Simulation summary

atomic F adsorbed on Si(100)-(2×1), with one F on each dimer atom, coverage 0.85 per nm²
functional: r²SCAN+rVV10
remark: a bond of the surface opens
deformation energy of the surface: 2.46 eV
interaction energy of the deformed adsorbate and surface: -6.53 eV
nonlocal dispersion term of the adsorption energy: -0.09 eV
zero-point energy change on adsorption: 0.06 eV
highest harmonic wavenumber of the adsorbate: 886 cm-1

tBuCOOH adsorbed on amorphous Si3N4 with 4.3 NH2 and 4.3 NH per nm², associative (non-dissociative) adsorption at 0.86 nm⁻²
functional: r²SCAN+rVV10
remark: one small patch, and a learned potential made the glass; the surface is metastable, as it has a lower form
deformation energy of the surface: 0.06 eV
deformation energy of the adsorbate: 0.18 eV
interaction energy of the deformed adsorbate and surface: -1.32 eV
nonlocal dispersion term of the adsorption energy: -0.35 eV

SiF4 on the fluorinated (001) surface of monoclinic HfO2 carrying 7.6 bridging F atoms per nm², associative (non-dissociative) adsorption at 0.95 nm⁻²
functional: r²SCAN+rVV10
remark: one of several forms of this termination; the surface is metastable, as it has a lower form; at best metastable, as a reacted form is lower in r2SCAN+rVV10
deformation energy of the surface: 1.35 eV
deformation energy of the adsorbate: 3.27 eV
interaction energy of the deformed adsorbate and surface: -5.81 eV
nonlocal dispersion term of the adsorption energy: -0.35 eV
zero-point energy change on adsorption: 0.02 eV
highest harmonic wavenumber of the adsorbate: 1023 cm-1

SiMe2(NMe2)2 adsorbed on bare β-Mo2N(001), associative (non-dissociative) adsorption at 0.69 nm⁻²
functional: r²SCAN+rVV10
remark: the surface is metastable, as it has a lower form
deformation energy of the surface: 0.21 eV
deformation energy of the adsorbate: 0.84 eV
interaction energy of the deformed adsorbate and surface: -3.11 eV
nonlocal dispersion term of the adsorption energy: -0.97 eV

H2O on clean Rh(111), associative (non-dissociative) adsorption at 1.01 nm⁻²
functional: r²SCAN+rVV10
deformation energy of the surface: 0.03 eV
deformation energy of the adsorbate: 0.01 eV
interaction energy of the deformed adsorbate and surface: -0.68 eV
nonlocal dispersion term of the adsorption energy: -0.15 eV
zero-point energy change on adsorption: 0.07 eV
highest harmonic wavenumber of the adsorbate: 3760 cm-1

SiMe4 adsorbed on a free monolayer of MoS2, associative (non-dissociative) adsorption at 0.72 nm⁻²
functional: r²SCAN+rVV10
deformation energy of the surface: 0.00 eV
deformation energy of the adsorbate: 0.00 eV
interaction energy of the deformed adsorbate and surface: -0.34 eV
nonlocal dispersion term of the adsorption energy: -0.28 eV

PH3 adsorbate on the (010) face of fluorinated β-Ga2O3, 2.9 terminal F/nm² and 8.7 bridging F/nm², associative (non-dissociative) adsorption at 0.73 nm⁻²
functional: r²SCAN+rVV10
remark: the surface is metastable, as it has a lower form; a bond of the surface opens
deformation energy of the surface: 0.77 eV
deformation energy of the adsorbate: 0.23 eV
interaction energy of the deformed adsorbate and surface: -2.47 eV
nonlocal dispersion term of the adsorption energy: -0.16 eV
zero-point energy change on adsorption: 0.13 eV
highest harmonic wavenumber of the adsorbate: 2542 cm-1

RuCp2 adsorbed on bare W(110), associative (non-dissociative) adsorption at 0.88 nm⁻²
functional: r²SCAN+rVV10
remark: partly dissociated, with a bond stretched by over 18%
deformation energy of the surface: 0.42 eV
deformation energy of the adsorbate: 7.30 eV
interaction energy of the deformed adsorbate and surface: -10.74 eV
nonlocal dispersion term of the adsorption energy: -1.18 eV

TiCl4 adsorbed on Ru(0001) precovered with 1 ML H in fcc hollows, associative (non-dissociative) adsorption at 0.99 nm⁻²
functional: r²SCAN+rVV10
deformation energy of the surface: 0.00 eV
deformation energy of the adsorbate: 0.00 eV
interaction energy of the deformed adsorbate and surface: -0.49 eV
nonlocal dispersion term of the adsorption energy: -0.39 eV
zero-point energy change on adsorption: 0.01 eV
highest harmonic wavenumber of the adsorbate: 504 cm-1

NF3 adsorbed on dried amorphous SiO2, with strained, exposed Si and 1.4 free OH per nm², coverage 0.69 per nm², intact
functional: r²SCAN+rVV10
remark: one small patch, and a learned potential made the glass; the surface is metastable, as it has a lower form; at best metastable, as a reacted form is lower in r2SCAN+rVV10
deformation energy of the surface: 0.01 eV
deformation energy of the adsorbate: 0.00 eV
interaction energy of the deformed adsorbate and surface: -0.37 eV
nonlocal dispersion term of the adsorption energy: -0.25 eV
zero-point energy change on adsorption: 0.02 eV
highest harmonic wavenumber of the adsorbate: 1045 cm-1

adsorbed acetic acid on the bare (110) surface of molybdenum, associative (non-dissociative) adsorption at 0.89 nm⁻²
functional: r²SCAN+rVV10
deformation energy of the surface: 0.21 eV
deformation energy of the adsorbate: 3.71 eV
interaction energy of the deformed adsorbate and surface: -5.86 eV
nonlocal dispersion term of the adsorption energy: -0.40 eV

(dimethylamino)trimethylsilane adsorbed on clean Ti(0001), associative (non-dissociative) adsorption at 0.84 nm⁻²
functional: r²SCAN+rVV10
remark: the slab's magnetism is unchecked; the slab's magnetism is probably much exaggerated; at best metastable, as a reacted form is lower in r2SCAN+rVV10
deformation energy of the surface: 0.28 eV
deformation energy of the adsorbate: 0.26 eV
interaction energy of the deformed adsorbate and surface: -1.50 eV
nonlocal dispersion term of the adsorption energy: -0.53 eV

SiH2Cl2 adsorbed on bare Si0.5Ge0.5(100), with buckled dimers (p(2×2)), coverage 0.82 per nm², intact
functional: r²SCAN+rVV10
remark: one random arrangement of the alloy; at best metastable, as a reacted form is lower in r2SCAN+rVV10
deformation energy of the surface: 0.03 eV
deformation energy of the adsorbate: 0.02 eV
interaction energy of the deformed adsorbate and surface: -0.50 eV
nonlocal dispersion term of the adsorption energy: -0.25 eV
zero-point energy change on adsorption: 0.01 eV
highest harmonic wavenumber of the adsorbate: 2294 cm-1

ZrCl4 on the bare (101) surface of anatase TiO2, associative (non-dissociative) adsorption at 0.86 nm⁻²
functional: r²SCAN+rVV10
deformation energy of the surface: 1.88 eV
deformation energy of the adsorbate: 2.75 eV
interaction energy of the deformed adsorbate and surface: -7.31 eV
nonlocal dispersion term of the adsorption energy: -0.63 eV
zero-point energy change on adsorption: 0.04 eV
highest harmonic wavenumber of the adsorbate: 410 cm-1

N2O/hydroxylated α-Al2O3(0001), bridging OH density 15.3 nm⁻², associative (non-dissociative) adsorption at 0.73 nm⁻²
functional: r²SCAN+rVV10
deformation energy of the surface: 0.01 eV
deformation energy of the adsorbate: 0.00 eV
interaction energy of the deformed adsorbate and surface: -0.36 eV
nonlocal dispersion term of the adsorption energy: -0.14 eV
zero-point energy change on adsorption: 0.02 eV
highest harmonic wavenumber of the adsorbate: 2353 cm-1

RuO4 on clean α-MoO3(010), associative (non-dissociative) adsorption at 0.77 nm⁻²
functional: r²SCAN+rVV10
deformation energy of the surface: 0.02 eV
deformation energy of the adsorbate: 0.00 eV
interaction energy of the deformed adsorbate and surface: -0.42 eV
nonlocal dispersion term of the adsorption energy: -0.25 eV
zero-point energy change on adsorption: 0.02 eV
highest harmonic wavenumber of the adsorbate: 988 cm-1